* gas-phase dissociative ionization e⁻ + SH(OEt) → SH⁺ + OEt + 2 e⁻: r2SCAN-D4//ωB97X-D3(BJ) (remark: not checked against measurements; a structure keeps a stray imaginary mode) thermochemical threshold energy at 0 K 12.67 eV
* the aqueous oxidation of the Si-H bond of SiH-H on an edge of a ten-atom cage cut from silicon and capped with H, as on a (100) face (a cluster model of silicon) by H2O2, 3 further explicit waters, etchant at 1 mol/L, an alternative to the lowest path found, one-step oxidation: r2SCAN-D4/SMD//B3LYP-D4 (remark: this method missed its lab check) Gibbs energy barrier at 25 °C (largest rise from the reactants or any minimum reached first) 96.5 kJ/mol
* Ti(CH3)Cl3 + AlH3 → TiH(CH3)Cl2 + AlH2Cl (gas-phase ligand exchange): PW6B95-D3(BJ)//ωB97X-D3(BJ) (remark: not checked against measurements) reaction enthalpy at 298 K 29.1 kJ/mol
* amorphous In-Ga-Zn oxide (In:Ga:Zn = 4:1:1), Ga atom (bonded to 5 O; 3.94 Å from the defect) at an O vacancy holding one H (charge +1; as H on metal; the missing O was bonded to 2 In and 2 Ga; nearest metals Ga at 1.8 Å, Ga at 2.0 Å, In at 2.3 Å, In at 2.4 Å and Ga at 3.4 Å): r²SCAN (remark: such values missed their lab check; a learned potential made the glass) quadrupole coupling C_Q of ⁷¹Ga 18.6 MHz, field-gradient asymmetry η 0.50
* amorphous InGaZnO4 generated with a cooling rate of 3 K/ps, Zn atom (bonded to 5 O; 2.90 Å from the defect) at an O vacancy holding two H (charge +2; as one H on metal and a hydroxyl; the missing O was bonded to 1 In, 1 Ga and 1 Zn; nearest metals In at 2.0 Å, Ga at 2.0 Å, Zn at 2.5 Å, Zn at 2.9 Å and Ga at 2.9 Å): r²SCAN (remark: such values missed their lab check; a learned potential made the glass) quadrupole coupling C_Q of ⁶⁷Zn -15.3 MHz, field-gradient asymmetry η 0.62
* SiMe2Cl2 adsorbed on fluorinated monoclinic HfO2(-111), with 18.3 F per nm², coverage 0.76 per nm², intact: r2SCAN+rVV10 (remark: the surface is metastable, as it has a lower form) net Bader charge on the adsorbate 0.06 e, vacuum level shift on adsorption -0.20 eV
* wurtzite AlN doped with 8.33% Sc on the cation sites, cell and ions relaxed to zero stress, single Al44Sc4N48 SQS cell: GGA-PBEsol lattice constant a 3.150 Å, lattice constant c 4.993 Å
* gas-phase dissociative ionization e⁻ + Ge(OH)(hfac) → Ge(hfac) + OH⁺ + 2 e⁻, hfac: hexafluoroacetylacetonato: PBE0-D3(BJ)//ωB97X-D3(BJ) (remark: not checked against measurements) thermochemical threshold energy at 0 K 16.60 eV
* layer of O adatoms on the (0001) surface of Ru, A = 1.02 nm²: r2SCAN+rVV10//rev-vdW-DF2 mean formation energy per adsorbate (13.8 per nm², against O2(g)) -2.52 eV, mean formation energy per adsorbate (15.7 per nm², against O2(g)) -2.40 eV
* amorphous multicomponent oxide with In, Ga and Zn cations in a mole ratio of 1:3:2, Zn atom (bonded to 4 O; 2.52 Å from the defect) at interstitial H (charge -1; as H on metal; nearest metals Ga at 1.5 Å, Zn at 2.5 Å, In at 2.5 Å, Ga at 3.0 Å and Zn at 3.4 Å): r²SCAN (remark: not checked against measurements; a learned potential made the glass; usually not the lowest form at this charge; without the cell's charged background, about 0.2 eV higher per unit of positive charge; with the core hole its sign may differ) initial-state Zn 1s binding-energy shift (relative to its element's mean in the defect-free film) -0.21 eV, initial-state Zn 1s binding-energy shift (relative to the same atom without the defect) -0.04 eV
* PtAl (P213), freestanding NW (wire axis ∥ [111], D = 0.75 nm), 26 atoms per unit cell, composition Al13Pt13: RPBE on rescaled r2SCAN geometries (remark: not checked against measurements; partly reconstructed from the ideal cut) excess energy over the bulk crystal (0 K) 0.828 eV/atom, excess energy per nominal surface area (0 K) 1.68 J/m²
* non-polar orthorhombic (Pbcn) HfO2 with La on 6.25% of the cation sites and compensating vacancies on 1.56% of the O sites, with the dopants filling adjacent cation planes in turn, normal to the polar phase's c axis, stress-free, Hf30La2O63 cell: r2SCAN+rVV10 (remark: not checked against measurements) energy relative to the polar Pca21 phase 61.8 meV per formula unit
* HfCp(NMe2)3 adsorbed on bare Ti(0001), undissociated, 0.84 molecules/nm²: r2SCAN+rVV10 (remark: this method missed its lab check; the slab's magnetism is unchecked; the slab's magnetism is probably much exaggerated; at best metastable, as a reacted form is lower in r2SCAN+rVV10) adsorption energy (negative if bound) -3.12 eV
* VSi2 (P6222), interstitial P: LAK + defect scattering theory (remark: not checked against measurements; only the initial slope, as a whole at.% may add far less) residual resistivity in the dilute limit (averaged over directions) 76.6 μΩ cm per at.%
* substitutional Mg at the Ta site 1.2 Å below the Si-terminated TaSi2(10-12) surface, Mg displaced from the lattice site after relaxation: BEEF-vdW on rescaled rev-vdW-DF2 geometries (remark: the same calculation in rev-vdW-DF2 missed its lab check on pure metals) substitution energy (Mg taken from solid Mg, Ta returned to solid Ta) 0.99 eV, segregation energy (from the like site 4.2 Å deep, negative if this site is favored) -1.92 eV
* an O vacancy holding one H in amorphous In-Ga oxide (In:Ga = 1:5): HISS (remark: a learned potential made the glass; not checked against measurements) standard deviation over sites of the lowest single-hop barrier (charge +1, H moves among the metals) 0.61 eV, standard deviation over sites of the lowest single-hop barrier (charge +1, from H on metal to a hydroxyl) 0.31 eV